r2SCAN on HSE06 geometries gives the Li–Ti complex (Li<sub>Mg</sub>–Ti<sub>Mg</sub>) in magnesium oxide (Fm-3m, cubic) (charge 0, spin 1/2, about Cs symmetry, nucleus: O with 1 Ti at 2.05 Å, 4 Mg at 2.06 to 2.11 Å and 1 Li at 2.21 Å, 2.05 Å from the atom with the most spin) a ¹⁷O NQCC of -0.89 MHz and an atomic spin population (Voronoi partitioning) of 0.031 electrons.
r2SCAN on HSE06 geometries gives the C–Ga complex (C<sub>Al</sub>–Ga<sub>Al</sub>) in alpha-alumina (charge +3, spin 1, about C1 symmetry, nucleus: O with 3 Al at 1.88 to 2.02 Å, with the most spin) a ¹⁷O NQCC of -10.3 MHz and an atomic spin population (Voronoi partitioning) of 0.684 electrons.
r2SCAN on HSE06 geometries predicts that the F–Ga complex (F<sub>O</sub>–Ga<sub>Hf</sub>) in ordered Hf<sub>0.5</sub>Zr<sub>0.5</sub>O<sub>2</sub> (Pc, monoclinic) (polar orthorhombic phase, Hf and Zr in alternate (001) planes, charge -1, spin 1/2, on the O site with 2 Hf and 1 Zr at a mean 2.11 Å, about C1 symmetry, nucleus: O with 2 Zr at 2.07 to 2.14 Å and 1 Hf at 2.10 Å, 2.77 Å from the atom with the most spin) (remark: this charge is never the stable one) has a ¹⁷O NQCC of 1.17 MHz and an atomic spin population (Voronoi partitioning) of 0.049 electrons.
r2SCAN on HSE06 geometries gives the Sn–Y complex (Sn<sub>Hf</sub>–Y<sub>Hf</sub>) in monoclinic hafnium oxide (charge +1, spin 1, about C1 symmetry, nucleus: O with 1 Sn at 2.01 Å, 1 Hf at 2.10 Å, 1 O at 2.25 Å and 1 Y at 2.38 Å, 3.02 Å from the atom with the most spin) a ¹⁷O NQCC of 5.74 MHz and an atomic spin population (Voronoi partitioning) of 0.349 electrons.